[rev-vdW-DF2] Sn3S2Se (C2/m, #12), +2% uniaxial strain along [001]: maximum first-shell Se–neighbour separation r_max = 3.036 angstrom, average lateral strain = -0.609 %
[r²SCAN+D3(BJ)] zirconium triselenide (P21/m, #11), +2% uniaxial strain along [010]: maximum first-shell Se–neighbour separation r_max = 2.880 angstrom, average lateral strain = -0.474 %
[rev-vdW-DF2] ordered Sn0.5Ge0.5S0.25Se0.75 (Pm, #6), at 2 GPa: maximum first-shell Se–neighbour separation r_max = 2.808 angstrom, volume change = -5.316 %
[DFT (r2SCAN)] Cd3SeTe2 (Imm2, #44): maximum first-shell Se–neighbour separation r_max = 2.695 angstrom
[DFT (PBEsol)] Pb4SSe2Te (Cm), -0.75% biaxial strain in the (100) plane: maximum first-shell Se–neighbour separation r_max = 3.087 angstrom, strain perpendicular to the (100) plane = 0.831 %
[DFT (PBEsol)] ordered HgS0.5Se0.5 (Cm, #8), -1.2% biaxial strain in the (001) plane: maximum first-shell Se–neighbour separation r_max = 2.656 angstrom, strain perpendicular to the (001) plane = 1.514 %
[r²SCAN+D3(BJ)] ordered Sb2Se0.5Te2.5 (P1, #1), +0.5% biaxial strain in the (010) plane: maximum first-shell Se–neighbour separation r_max = 2.861 angstrom, strain perpendicular to the (010) plane = -0.361 %
[rev-vdW-DF2] Sn2SSe (Amm2): maximum first-shell Se–neighbour separation r_max = 2.966 angstrom